Simulation summary

C1 Ta2 [P3̄m1], vacancy-mediated migration of vanadium, replacing tantalum, with a tantalum-site vacancy as its partner by DFT-r2SCAN -> magnetic moment of V (in the lowest state) 0.46 μB, relaxation volume (in the lowest state) -5.6 Å³, shortest V-C distance (in the lowest state) 2.06 Å